Calculated properties

| formula | space group | theory | result |
|---|---|---|---|
| Sc₂MgC | P6₃/mmc | r2SCAN meta-GGA | imaginary part of the dielectric constant due to interband transitions at 3 eV 6.6; imaginary part of the dielectric constant due to interband transitions at 5 eV 5.3 |
| CaCo₃Si₄O₁₂ | P1 | r2SCAN+U | formation energy from the elements -2.62 eV atom⁻¹ |
| FePt | Pmma | r2SCAN meta-GGA | Fermi-level density of states g(E_F) in the presence of SOC 0.54 per eV per atom; atomization energy per atom with SOC 5.16 eV atom⁻¹ |
| K₃In(AsO₄)₂ | C2/m | r2SCAN meta-GGA | 3p-projected electron count per K site in the occupied bands 6.0; occupied K 3p band centre relative to the VBM -11.38 eV; 5s-projected electron count per In site in the occupied bands 0.5; occupied In 5s band centre relative to the VBM -5.54 eV; 5p-projected electron count per In site in the occupied bands 0.7; occupied In 5p band centre relative to the VBM -3.92 eV |
| Tl₃Ba₂NpS₆ | C2/m | r2SCAN+rVV10 | electron density-of-states effective mass 5.8 m_e; effective density of states in the conduction band at room temperature 3.5e+20 cm^-3; ΔE to next CB (same spin) 0.10 eV; effective mass of holes 2.6 m_e; m_dh* 3.3 m_e; valence-band effective DOS at room temperature 1.5e+20 cm^-3 |
| HfTiPdCu | P4mm | r2SCAN meta-GGA | plasma frequency ω_p 4.15 eV; r.m.s. Fermi speed 4.43 ×10⁵ m/s; electrical resistivity times electron MFP 13.1 ×10⁻¹⁶ Ω m²; minimum plasma energy ħω_p 3.94 eV; ħω_p (max) 4.25 eV; resistivity–mean free path product along the best axis 12.6 ×10⁻¹⁶ Ω m² |
| Ti₈C₃N | P6₃mc | r2SCAN meta-GGA | C_abs/V of a small sphere in water (400–700 nm) 17 μm²/μm³; C_abs/V of a small sphere in water (700–1350 nm) 5.4 μm²/μm³ |
| Sr₂Pd₅Cu₅ | Pmmm | r2SCAN meta-GGA | imaginary part of the dielectric constant due to interband transitions at 3 eV 11; imaginary part of the dielectric constant due to interband transitions at 5 eV 4.8 |